With WC, we obtain for a 2D sheet of germanium(II) telluride an ionization potential (IP) of 4.5 eV.
With DFT (PBEsol), we obtain for Al₃CoRu₂ (space group P4/nmm) an average volume per atom of 13 Å³/atom.